Calculated properties

Compound; Symmetry; System; Functional; Remark; Result
C6Si4TaTi; P3m1; V_Ti⁰, 48-atom simulation cell; DFT (r2SCAN); -; density of states within about 0.4 eV of the Fermi level 0.216 states/eV per atom
Cu2LaSb2; Cmme; Pb_Sb (4-fold site), 1/12 substitution; DFT (r2SCAN); -; "lattice constant a 6.562 Å; lattice constant b 6.544 Å; lattice constant c 10.26 Å; mean distance from the doped site to its 4 nearest neighbours 2.736 Å; change in volume per atom 0.313 %"
C5Ti6; C2/m; -; DFT (r2SCAN); -; shortest distance between two atoms 2.055 Å
nickel monoboride; C2/c; Al_B, 1/16 substitution; DFT (r2SCAN); -; density of states within about 0.4 eV of the Fermi level 0.435 states/eV per atom
ordered Cd0.5Hg0.5Te; P3m1; Sb_Hg, 1/9 substitution; DFT (r2SCAN); -; "calculated widest gap near the Fermi level 0.555 eV; calculated gap between filled and empty levels 0.000 eV"
CsNiI3; P63/mmc; -; PBEsol+DMFT; not the ground state; "largest lasting moment of a d shell in the paramagnet 1.882 μB; largest instantaneous moment of a d shell 1.916 μB"
AlCoHf; P31m; Hf_Al⁰, 27-atom host supercell, chemical potentials taken from the elemental phases; r2SCAN+rVV10; -; defect formation energy 1.13 eV
Au2Sn3; R-3c; -; DFT-LDA; doubtful: it includes the strain energy of another functional's geometry; energy of formation -0.15 eV per atom